## Re3WB8 (space group Imm2, #44), (001) plane strained biaxially by +2.4%
DFT (PBE) results
mean density of states in a window of roughly ±0.4 eV centred on EF: 0.268 states/eV per atom

## SnCaRb2IBr5 (space group Pmmm, #47)
DFT (PBEsol) results
hole eff. mass (directional harmonic avg.): 0.137 m_e

## BiTlO3 (space group Pm-3m, #221)
PET-OMat-S (machine-learned potential) results
bulk modulus B: 96 GPa

## In5Ga3Se6S2 (space group P3m1), +0.8% uniaxial strain along [0001]
PBE+D3(BJ) results
cell volume per atom: 26.9 A^3/atom

## BiS2 (space group C2/m, #12), [100] axis strained uniaxially by -0.8%
SCAN results
computed Eg (direct): 1.448 eV

## HfAl2BaO6 (space group R32, #155)
r2SCAN+rVV10 results
hole eff. mass (directional harmonic avg.): 1.049 m_e

## NbHfO4 (space group P2_1, #4), using the HfTiO4 cell parameters
DFT (PBEsol) results
mean density of states in a window of roughly ±0.4 eV centred on EF: 0.428 states/eV per atom

## TaZrC2 (space group R-3m, #166), ε = +2% along [0001], all other strain components zero
DFT (PBEsol) results
mean density of states in a window of roughly ±0.2 eV centred on EF: 0.290 states/eV per atom
average electron speed at the Fermi level: 7.168 10⁵ m/s
ΔE vs. the undeformed cell: 7.326 meV/atom
σ (uniaxial, tension positive): 10.09 GPa